IrTi3Si4 (Pm), gallium-on-silicon substitution (site 1 of 4), Ga doping level: 12.5% by r²SCAN (remark: doubtful: the average over energy may be far from the value at the Fermi level itself, and can even change the other way) -> D(E) averaged from about 0.4 eV below to about 0.4 eV above E_F 0.487 states/eV per atom
Zr2Fe (I4/mcm), neutral H interstitial, 24-atom cell by LDA -> D(E) averaged from about 0.4 eV below to about 0.4 eV above E_F 1.091 states/eV per atom
PdTiZr2Si4 (Pm), germanium-on-silicon substitution (next to 2 Pd, 5 Si, 2 Ti and 3 Zr), Ge doping level: 6.25% by GGA-PBEsol -> D(E) averaged from about 0.4 eV below to about 0.4 eV above E_F 0.437 states/eV per atom
LiC6 (P6/mmm), B substituting for C, 2.78% B by r²SCAN -> D(E) averaged from about 0.4 eV below to about 0.4 eV above E_F 0.153 states/eV per atom
Hf2TiN3 (P-3m1), neutral N vacancy (site 1 of 4), 48-atom cell by LAK -> D(E) averaged from about 0.4 eV below to about 0.4 eV above E_F 0.335 states/eV per atom
Au5K (P6/mmm), strontium-on-potassium substitution, 1 in every 6 substituted by MS2 -> D(E) averaged from about 0.4 eV below to about 0.4 eV above E_F 0.246 states/eV per atom
6R-CaSi2 (R-3m), La substituting for Ca, 1 in 8 by GGA-PBEsol -> D(E) averaged from about 0.4 eV below to about 0.4 eV above E_F 0.250 states/eV per atom
Au3Co (Pm-3m), neutral boron interstitial, calculated in a cell of 32 atoms by GGA-PBEsol (remark: doubtful) -> D(E) averaged from about 0.4 eV below to about 0.4 eV above E_F 1.048 states/eV per atom